crystal & space group & system & method & remark & result \\
\hline
monoclinic AlGa$_3$InP$_5$ & Cm & (010) slab, thickness t = 3.9 Å & GGA-PBEsol & - & calculated VBM–CBM gap 1.85 eV \\
cubic Cr$_2$W & Fd$\bar{3}$m & Ni-for-Cr substitution (Ni$_{Cr}$), site fraction 1/16 & GGA-PBEsol & - & density of electronic states g(E) within roughly 0.4 eV on either side of the Fermi level 1.216 states/eV per atom \\
orthorhombic Zn$_4$STe$_3$ & Amm2 & Sb-for-Te substitution (Sb$_{Te}$) (site 1 of 2), site fraction 1/12 & GGA-PBEsol & - & calculated largest spacing between adjacent energy levels near the Fermi level 0.275 eV; calculated E$_{LUMO}$ − E$_{HOMO}$ 0.000 eV \\
triclinic Al$_5$Ga$_2$P$_4$As$_3$ & P1 & neutral Al monovacancy (V$_{Al}$) (site 5 of 5), cell size N$_{atoms}$ = 28 & PBEsol+D3(BJ) & doubtful: the moment doesn't fit the electron count, so bands are partly filled on this k-mesh & cell spin magnetic moment 0.666 μB; largest local magnetic moment (spin contribution) 0.077 μB \\
monoclinic AlAuS$_2$ & P2/c & (110) slab, thickness t = 6.3 Å & LDA & - & E$_{vac}$ − E$_{VBM}$ 6.59 eV \\
NbSn2 & I4/mmm & (100) surface, 7.3 Å film & HSEsol & - & density of electronic states g(E) within roughly 0.2 eV on either side of the Fermi level 0.420 states/eV per atom \\
monoclinic Cu$_4$Au$_3$Rh & C2/m & - & HSE & - & calculated VBM–CBM gap 0.00 eV \\
Sc4FeCo3 & I4/mmm & Rh substituting for Co (site 1 of 2), 1 in 12 & r²SCAN & - & cell length a 4.393 angstrom; cell parameter along the c axis 12.41 angstrom; mean dopant-site bond length (CN = 8) 2.710 angstrom; change in cell volume per atom 0.821 % \\
KCuSe & P63/mmc & P substituting for Se, 1 in 8 & GGA-PBEsol & doubtful & cell spin magnetic moment 0.224 μB; largest local magnetic moment (spin contribution) 0.028 μB \\
tetragonal Ru$_2$MoTi$_3$ & P4/mmm & Au-for-Ru substitution (Au$_{Ru}$), site fraction 1/8 & r2SCAN+rVV10 & - & density of electronic states g(E) within roughly 0.4 eV on either side of the Fermi level 0.634 states/eV per atom \\
trigonal Cu$_8$PdSc$_3$ & P3m1 & neutral Pd on the Cu site (Pd$_{Cu}$) (site 1 of 4), 36-atom supercell, referenced to the pure elements & PET-OMat-S (machine-learned potential) & - & formation energy E$_f$ -0.82 eV \\
trigonal Ga$_2$Cu$_2$ScMg & P$\bar{3}$m1 & (11$\bar{2}$0) slab, thickness t = 6.4 Å & r2SCAN+D3(BJ) & - & density of electronic states g(E) within roughly 0.2 eV on either side of the Fermi level 0.583 states/eV per atom \\
cubic MnK$_2$H$_6$ & Fm$\bar{3}$m & (110) slab, thickness t = 11.4 Å & r2SCAN+rVV10 & - & largest local magnetic moment (spin contribution) 2.566 μB \\
trigonal Bi$_2$ZnO$_6$ & P$\bar{3}$1m & (11$\bar{2}$0) slab, thickness t = 8.2 Å & HSE & - & E$_{vac}$ − E$_{VBM}$ 8.93 eV \\
orthorhombic In$_2$La$_3$Ba & Pmc2$_1$ & Sn-for-In substitution (Sn$_{In}$) (10-fold site), site fraction 1/8 & GGA-PBEsol & - & density of electronic states g(E) within roughly 0.4 eV on either side of the Fermi level 1.079 states/eV per atom \\
monoclinic In$_6$PSb$_5$ & C2/m & - & HSE & - & calculated VBM–CBM gap 0.00 eV \\
monoclinic Cd$_4$ZnSe$_2$Te$_3$ & Cm & - & HSE & - & calculated VBM–CBM gap 1.22 eV \\
cubic Ga$_3$RuSc & Pm$\bar{3}$m & Zn-for-Ga substitution (Zn$_{Ga}$) (14-fold site), site fraction 1/18 & GGA-PBEsol & doubtful & substitutional energy 0.26 eV \\
orthorhombic NiHfSi$_3$ & Cmmm & (100) slab, thickness t = 7.7 Å & vdW-DF2 & - & density of electronic states g(E) within roughly 0.2 eV on either side of the Fermi level 0.375 states/eV per atom \\
cubic ZnMoZrHf & F$\bar{4}$3m & - & r2SCAN+SOC & doubtful: it includes the strain energy of another functional's geometry & formation energy per atom -0.14 eV atom⁻¹ \\
HfFe4Al & F-43m & neutral Hf-on-Al antisite, 24-atom cell & GGA-PBEsol & - & density of electronic states g(E) within roughly 0.4 eV on either side of the Fermi level 0.854 states/eV per atom; spin polarization near the Fermi level -0.25 %; cell spin magnetic moment 22.48 μB; largest local magnetic moment (spin contribution) 1.603 μB \\
InGa2NAs2 & P1 & - & PET-OMat-S (machine-learned potential) & - & mean atomic volume 20.6 Å3/atom \\
V5Ni & Cmmm & (010) surface, 18.1 Å film & MACE-MPA-0 (machine-learned potential) & - & surface energy per unit area 2.78 J/m² \\
rhombohedral SnY$_2$N & R$\bar{3}$m & (11$\bar{2}$0) slab, thickness t = 7.0 Å & GGA-PBEsol & - & electron work function 3.01 eV \\